Crystal  Space group  Case  Theory  Remark  Formation enthalpy [eV atom⁻¹]  measured
GeNi3PdPtSi3  Pm  -  WC  -  -0.4  -
NiPtSc2Zn4  Amm2  -  r2SCAN+rVV10  -  -0.5  -
BiCu4In3  Pmm2  -  SG4  -  0.0  -
CaIr3Ti2  P4/mmm  -  r2SCAN+SOC  doubtful: it includes the strain energy of another functional's geometry  -0.8  -
W2Mo4C5Si  P3m1  -  DFT-PBEsol  -  -0.2  -
Ga6Ir4Y  I-42m  -  DFT-HSE06  doubtful: it includes the strain energy of another functional's geometry  -0.6  -
InPd2Zr  P4/mmm  -  vdW-DF3-opt2  doubtful: it includes the strain energy of another functional's geometry  -0.6  -
CaTl3  Pm-3m  -  r2SCAN+SOC  doubtful: it includes the strain energy of another functional's geometry  -0.3  -
Mg12S10SeTe  C2  -  DFT-HSE06  -  -1.5  -
AuBiPdSn  P3m1  -  SCAN+rVV10  doubtful: it includes the strain energy of another functional's geometry  -0.3  -
CsRbTe3  Cmc21  -  PET-OMat-S (machine-learned potential)  -  -0.8  -
Pb4SnSe2STe2  Amm2  -  MACE-MPA-0 (machine-learned potential)  -  -0.4  -
FePt2W  P4/mmm  -  DFT-r2SCAN  -  -0.3  -
cristobalite-type GeO2  P4_12_12  -  DFT-HSE06  -  -1.7  GeO2 (phase not stated): formation enthalpy -580 kJ/mol, or -2.004 eV/atom (298 K)
TaW4  I4/m  -  DFT-r2SCAN  -  -0.1  -
Mg2NiOS3  Amm2  -  DFT-r2SCAN  -  -1.2  -
Au5Pd2Zn  Pbam  -  GAM  doubtful: it includes the strain energy of another functional's geometry  -0.1  -
Ti2Ru3Ni2Al3  C2/m  -  SCAN+rVV10  doubtful: it includes the strain energy of another functional's geometry  -0.8  -
InN8ScY6  P2/m  -  DFT-PBEsol  -  -1.6  -
GeNb2Ti  Cmcm  -  DFT-PBEsol  -  -0.3  -
Mo8Ti  C2/m  -  DFT-r2SCAN  -  -0.1  -
IrRu2Ti4  P-1  -  DFT-HSE06  doubtful: it includes the strain energy of another functional's geometry  -0.9  -
CdIn2SnAs2P2  Fmm2  -  PET-OMat-S (machine-learned potential)  -  -0.2  -
ordered ReS0.5Te1.5  P-1  -  r2SCAN+D3(BJ)-ATM  -  -0.3  -
Fe4Pt  I4/m  -  DFT-PBEsol  -  0.0  -
IrSF  P3m1  -  SevenNet-l3i5+D3(BJ) (machine-learned potential)  -  -0.6  -
RuTa3W2  P4/mmm  -  r2SCAN+SOC  doubtful: it includes the strain energy of another functional's geometry  -0.3  -
Mo3Se4Te2  Cm  -  r2SCAN+D3(BJ)  -  -0.6  -
Al2Ni2PtRu  P4mm  -  PET-OMat-S (machine-learned potential)  -  -0.4  -
Pt2Ni  I41/amd  -  DFT-PBEsol  -  0.0  -
CrPS3Te  C2/m  atomically thin sheet, 1-layer  rVV10  -  -0.3  -
Ti4ZnGe7  I-4m2  -  DFT-r2SCAN  -  -0.4  -